Q: What does r²SCAN give for ZrTa2C [Cmmm] (metal: Li, role: anode)?
A: The gravimetric Li capacity (0.05 V lower cut-off) is 0 mAh/g.